compound & symmetry & case & method & computed band gap [eV] \\
\hline
C₃H₂₀N₄O₁₀ & Fmm2, #42 & - & DD-r2SCANH & 9.35 \\
C₁₀H₄Cl₂N₄Te₄ & P2₁/c, #14 & - & LDA & 0.82 \\
Cs₂F₆Mn & P3̄m1, #164 & +1% biaxial strain in the (0001) plane & r2SCAN & 3.48 \\
In₃Rh₄Sc & R3̄m, #166 & +6.75% shear strain between [1-100] and [0001] & HSE06 & 0.00 \\